## ordered YIn0.2Al0.8 (space group P4/mmm, no. 123), (110) slab, film thickness 10.1 Å
SOGGA results
electron work function: 3.34 eV

## FeSeO3F (space group P2_1/c, no. 14), N substitutional on O (site 1 of 3), 1 out of 24
r2SCAN meta-GGA results
remark: not the ground state
substitution energy E_sub: 4.18 eV

## AlSc2N (space group P6_3/mmc, no. 194), Zn substitutional on Al, 1 out of 8
r2SCAN meta-GGA results
average DOS within approximately ±0.4 eV of the Fermi level: 0.530 states/eV per atom

## InGeBr3 (space group R-3, no. 148), (10-11) slab, film thickness 12.2 Å
HSEsol results
remark: doubtful: it includes the strain energy of another functional's geometry
surface energy σ: 0.08 J m⁻²

## IrHfCa (space group P4/nmm, no. 129), Ta substitutional on Hf, 1 out of 8
r2SCAN meta-GGA results
substitution energy E_sub: 0.57 eV

## Ti2CoAl2 (space group I4mm), neutral Al vacancy (4-fold site), 25-atom cell
vdW-DF3-opt1 results
average DOS within approximately ±0.4 eV of the Fermi level: 0.889 states/eV per atom

## Fe2NbSr3O9 (space group P-3m1, no. 164)
PBEsol+DMFT results
largest persistent d-electron local moment in the paramagnet: 4.199 μ_B
max. instantaneous d moment: 4.298 μ_B

## Zn3Ga2Ge3N8 (space group P-4), neutral Ge vacancy (site 2 of 2), 32-atom cell, from the pure elements
TM results
remark: doubtful: it includes the strain energy of another functional's geometry
formation energy: 7.48 eV

## Ba4PI5 (space group P-1), Cl substituting for I (site 3 of 3), 1 in 15
HSE06 hybrid DFT results
calculated largest energy gap near the Fermi level: 2.507 eV
calculated HOMO-LUMO gap: 2.507 eV

## AgGdGe (space group P-62m, no. 189)
r2SCAN meta-GGA results
total magnetic moment per atom: 2.35 μ_B/atom

## CrTa2 (space group I4/mmm, no. 139)
HISS results
calculated electronic band gap: 0.00 eV

## HP-clinoenstatite MgSiO3, Sb substitutional on Si, 1 out of 12
LAK results
calculated largest energy gap near the Fermi level: 2.465 eV
calculated HOMO-LUMO gap: 1.478 eV
experiment: undoped MgSiO3 (enstatite, Pbca): band gap 8.8 eV (300 K, normal-incidence specular reflectance)

## LaMnOTe2 (space group C2/m), I substituting for Te (3-fold site), 1 in 12
PBEsol+DMFT results
remark: not the ground state
largest persistent d-electron local moment in the paramagnet: 4.441 μ_B
max. instantaneous d moment: 4.489 μ_B

## Sn9Cu10Cd2Au3La6 (space group C2, no. 5), closely spaced dopants
r2SCAN+SOC results
average DOS within approximately ±0.4 eV of the Fermi level: 0.412 states/eV per atom

## La4AsTe7 (space group P-4m2, no. 115), neutral As self-interstitial, 24-atom simulation cell, with respect to the elemental phases
DFT (PBEsol) results
remark: doubtful: the cell's symmetry or starting geometry may have kept it from a lower structure
formation energy: 2.90 eV

## TaCaBa2O6 (space group C2/m, no. 12)
DFT (PBEsol) results
θ_D from the mean sound velocity: 338.5 K